Computed values

Crystal, Symmetry, Case, Theory, Result
Ge2Ir2O3, No. 2, -, r2SCAN, bulk modulus 75 GPa
PrRuGe, P4/nmm, -, r2SCAN, D_calc 8.07 g/cc; ΔE vs. competing phases -30 meV per atom; N(EF) 0.74 per eV per atom
TiIr, No. 123, -, r2SCAN, net spin moment 0.00 Bohr magnetons per atom
zinc hexafluorogermanate (ZnGeF6), No. 148, (01-12) slab, r2SCAN+rVV10, semilocal ionization energy 10.65 eV; semilocal electron affinity χ = E_vac − EC 5.14 eV
LiSr3AlSb2Se2, No. 10, -, r2SCAN, D_calc 4.40 g/cc; ΔE vs. competing phases 5 meV per atom; E_coh 3.80 eV per atom
Ca2GdO3, No. 164, -, r2SCAN, largest atom-resolved magnetic moment 6.96 μB; μ_0M_s 0.00 T; magnitude of the spin polarization at the Fermi level 0.00 %; ferromagnetic stabilization energy relative to the lowest competing magnetic order -34 meV per magnetic atom
3R-tantalum disulfide, -, (0001) slab, r2SCAN+rVV10, surface energy γ 0.19 J m-2
CuAl5O8, F-43m, -, r2SCAN, bulk modulus 214 GPa
Ag2PbSe3, No. 9, -, r2SCAN, V/N 28.8 Å3/atom
YUO4, No. 70, -, r2SCAN, net spin moment 0.17 Bohr magnetons per atom
Pd3Au7, No. 12, -, r2SCAN, bulk modulus 162 GPa
Lu15AgBi16O48, No. 1, -, r2SCANh, formation energy -2.40 eV per atom